## Al6 Co4 Mo1 W1 [I4/mmm, no. 139]
PET-OMat-S (machine-learned potential) results
remark: without LO-TO splitting
highest zone-center phonon frequency: 404 cm-1